4H-SiC, Cl-F pair (Cl_C–F_i), on the quasi-cubic site of C, net spin 0 μB at charge +2 and 1 μB at charge +1 / HSE06 / generalised configuration coordinate offset ΔQ between the +2 and +1 charge states 1.53 amu^½ Å / largest atom displacement on changing charge state, +2/+1 0.24 Å
hydroxylated monoclinic HfO2(-111) surface (2.3 terminal OH/nm², 2.3 bridging OH/nm²), C atom (in C16H41HfN4; bonded to 2 H, N and C; C-N 1.48 Å, C-C 1.52 Å; one of 3 alike) of reacted Hf(NEt2)4 (turned into C16H41HfN4 (with H from the slab, on O)), coverage 0.57 per nm² / r²SCAN on r²SCAN+rVV10 geometries (remark: other products may be lower) / Bader atomic charge q(C) in the electronic ground state 0.32 e / net Bader charge of the core-ionized carbon atom, core-hole charge included -0.79 e / adsorbate's uptake of Bader electrons in response to core ionisation (overstates the charge transfer) 0.10 / range of initial-state C 1s core-level shifts among like atoms (max − min) 0.27 eV
amorphous In-Zn mixed oxide with a molar In-to-Zn ratio of 5:1, O atom (bonded to 3 In; 3.91 Å from the defect) at interstitial H (charge -1; as H on metal; nearest metals In at 1.8 Å, In at 2.2 Å, In at 2.8 Å, In at 3.0 Å and In at 3.3 Å) / HSE06 on r²SCAN geometries (remark: such values missed their lab check; a learned potential made the glass; the structure isn't a minimum in HSE06; usually not the lowest form at this charge) / ¹⁷O NMR quadrupolar coupling parameter C_Q 5.15 MHz
Pt2Al3 [P-3m1], free-standing 0.42 nm thick (01-12) film, 6 atomic layers, 300 K, current along [2-1-10] / RPBE on rescaled r²SCAN geometries (remark: not checked against measurements) / ballistic Landauer conductance per unit width at μ − EF = -0.2 eV 4.81 G₀/nm / ballistic Landauer conductance per unit width at μ − EF = -0.1 eV 4.86 G₀/nm / ballistic Landauer conductance per unit width at μ − EF = +0.1 eV 3.68 G₀/nm / ballistic Landauer conductance per unit width at μ − EF = +0.2 eV 3.19 G₀/nm